Calculated properties

Q: What does DFT-r2SCAN give for monoclinic ThIn2N2 (Cm, no. 8)?
A: The theoretical electronic band gap is 0.00 eV.

Task: estimate the DFT-HSE06 result for orthorhombic Ca2Li2SiTe (Pmc21, no. 26).
Answer: theoretical electronic band gap 0.55 eV

Task: estimate the DFT-HSE06 result for Ba8Pb4O15 (P4mm) (no spin).
Answer: theoretical electronic band gap 0.48 eV

Task: estimate the DFT-HSE06 result for trigonal Mo2Be2Mg3N6 (P-3m1, no. 164).
Answer: theoretical electronic band gap 1.33 eV

Q: What does DFT-HSE06 give for InVO2F4 (P2/c)?
A: The theoretical electronic band gap is 3.27 eV.

Task: estimate the DFT-r2SCAN result for tetragonal Ir4Ho3Sr2Si10 (P4/mbm, no. 127) (remark: 4f levels left out).
Answer: theoretical electronic band gap 0.00 eV

Task: estimate the DFT-r2SCAN result for orthorhombic MnY5Si3 (Pbcm, no. 57).
Answer: theoretical electronic band gap 0.00 eV

Q: What does HSE06+D3 give for Sr15In2Sn15O32 (Amm2)?
A: The theoretical electronic band gap is 0.54 eV.

Task: estimate the G0W0 with spin-orbit coupling result for hexagonal TaLiO2 (P63/mmc, no. 194).
Answer: theoretical electronic band gap 2.62 eV

Q: What does DFT-HSE06 give for orthorhombic MgNa2GeO4 (C2221, no. 20)?
A: The theoretical electronic band gap is 5.00 eV.

Task: estimate the DFT-HSE06 result for orthorhombic SiSe (Cmcm, no. 63).
Answer: theoretical electronic band gap 0.54 eV

Q: What does DFT-r2SCAN give for RaBa3SrO(O2)4 (P4/nmm)?
A: The theoretical electronic band gap is 2.76 eV.